Computed values

We ran PBEsol on a Bi-on-Sn substitution (Bi_Sn) in Sn3Ge3N8 (space group P-6) (1 in 6) (remark: doubtful) and found that its net μ_spin per cell is 0.333 μB and its largest local magnetic moment (spin contribution) is 0.056 μB. When YSc2AlGa2N6 (space group Pmm2) is calculated with PET-OMAD-S (machine-learned potential), the E_form is -1.2 eV atom⁻¹. When the (100) GeSc2Te4 surface (space group I-4m2) (14.6 Å film) is calculated with PBEsol, the calculated band-gap energy is 0.4 eV. We ran PBE on the (010) ZrGeO4 surface (space group Cmmm) (6.8 Å film) and found that its ionization potential is 7.5 eV. We ran PBE on a neutral Pt vacancy (next to 2 Ge, 4 Pd and 4 Si) in Pd2Pt2GeSi3 (space group Pm) (32-atom cell) and found that its density of electronic states g(E) within roughly 0.4 eV on either side of the Fermi level is 0.281 states/eV per atom. We ran PBE on LuAlO3 (space group R3c) and found that its E_form is -3.3 eV atom⁻¹. When the (11-20) surface of BiCu (space group P63/mmc) (11.1 Å film) is calculated with r²SCAN, the γ_surf is 0.7 J/m². When the (100) ZrTiSi2 surface (space group Pmn2_1) (3.7 Å film) is calculated with LDA, the vacuum work function is 4.3 eV. We ran r²SCAN on a neutral Ge monovacancy (V_Ge) (site 1 of 5) in SiGe5N8 (space group Pm) (28-atom cell) (remark: doubtful) and found that its largest local magnetic moment (spin contribution) is 0.644 μB. We ran r²SCAN on the (101) Na2Zn surface (space group I4/mcm) (4.5 Å film) and found that its vacuum work function is 2.6 eV. We ran MACE-MPA-0 (machine-learned potential) on Ag substituting for Zn in cubic perovskite KZnF3 (space group Pm-3m) (1 in 8) and found that its energy of substitution is 3.8 eV. We ran PBEsol on the (11-20) CdZnSSe surface (space group P3m1) (4.1 Å film) (remark: doubtful: it includes the strain energy of another functional's geometry) and found that its γ_surf is 0.2 J/m². We ran WC on the (10-10) W2Ta surface (space group P-3m1) (11.8 Å film) (remark: doubtful: it includes the strain energy of another functional's geometry) and found that its γ_surf is 3.7 J/m². We ran HSE06@PBE on a 2D form of CdCl2 (space group R-3m) (1 layer) and found that its ionization potential is 8.9 eV. We ran r2SCAN+SOC on the (110) surface of TlBi (space group F-43m) (14.5 Å film) and found that its vacuum work function is 4.0 eV. When Y3C2Br (space group P-3m1) is calculated with PET-OMat-S (machine-learned potential), the c44 is 34.93 GPa, the Poisson's ratio (Voigt–Reuss–Hill average) is 0.239, the isotropic aggregate VP is 5.194 km s⁻¹, the vt (polycrystal) is 3.042 km s⁻¹ and the Debye temperature from elastic constants is 371.3 K. When the (111) L12 Cu3Pt surface (6.4 Å film) is calculated with PBEsol (remark: doubtful), the density of electronic states g(E) within roughly 0.2 eV on either side of the Fermi level is 0.367 states/eV per atom. We ran WC on WNb3 (space group Pmmm) (under -0.8% of biaxial strain in the (100) plane ({110} on the underlying cubic axes)) and found that its density of electronic states g(E) within roughly 0.4 eV on either side of the Fermi level is 0.974 states/eV per atom. We ran PBEsol on Ga2AlPAs2 (space group Imm2) and found that its atomic volume is 22 Å³ per atom. When the (010) BaSnS2 surface (space group P2_1/c) (18.1 Å film) is calculated with r²SCAN, the electron affinity is 1.8 eV. We ran PBE0@PBE on the (11-20) rhombohedral GeTe surface (8.5 Å film) and found that its ionization potential is 5.3 eV. We ran PET-OMAD-S (machine-learned potential) on the (100) In3N2As surface (space group Imm2) (7.5 Å film) and found that its γ_surf is 0.8 J/m². When neutral antisite Ti on the Zr sublattice (Ti_Zr) in ZrTi2N3 (space group I4/mmm) (30-atom cell, from the pure elements) is calculated with r²SCAN, the ΔEf is -0.1 eV. When a Cl-on-S substitution (Cl_S) (site 2 of 3) in Sn2S3Se (space group Imm2) (1 in 12) is calculated with PBE, the calculated maximum gap around the Fermi energy is 0.589 eV and the calculated HOMO-LUMO gap is 0.000 eV. We ran SevenNet-l3i5 (machine-learned potential) on the (110) WMo2 surface (space group I4/mmm) (11.1 Å film) and found that its γ_surf is 2.8 J/m². We ran PBEsol on the (010) surface of ZrO2 (space group Pnma) (8.0 Å film) and found that its γ_surf is 0.6 J/m². In experiments on ZrO2 (phase not stated), the mean surface energy is 0.6 J/m². When CuCrBr4 (space group P2/m) is calculated with rVV10, the avg. interlayer spacing is 5.983 Å. We ran PBE on the (100) surface of alpha-cristobalite GeO2 (space group P41212) (7.5 Å film) and found that its ionization potential is 7.3 eV. When Y2BiNbO7 (space group Imma) is calculated with PBE, the mass density is 6.333 g/cc, the mean NN distance is 2.123 Å, the a-axis lattice constant is 7.474 Å, the lattice parameter b is 7.663 Å, the lattice constant c is 10.84 Å and the avg. distance from Nb to its 6 NNs is 1.983 Å. When a B-on-C substitution (B_C) (site 4 of 4) in Si2C3 (space group I-4m2) (1 in 30) is calculated with PBE, the calculated maximum gap around the Fermi energy is 1.094 eV and the calculated HOMO-LUMO gap is 0.000 eV. We ran LDA on the (100) CeO2 surface (space group I4_1/amd) (6.4 Å film) and found that its electron affinity is 3.7 eV. Experiment gives CeO2 (Fm-3m) an electron affinity of 4 eV (from conduction band minimum versus vacuum). When the (110) Si2N2O surface (space group Cmc2_1) (18.8 Å film) is calculated with PBEsol, the ionization potential is 6.8 eV.